DFT-LDA run on ZnSnPAs (space group R3m, rhombohedral) finished: average volume per atom = 22.9 Å3/atom
DFT-LDA run on Ti2Pt (space group I4/mmm) finished: c13 = 146.8 GPa, c33 = 251.3 GPa, c44 = 106.4 GPa, ν_H = 0.317, longitudinal wave velocity of the polycrystalline aggregate = 5.250 km/s, transverse acoustic velocity v_T in polycrystalline form = 2.719 km/s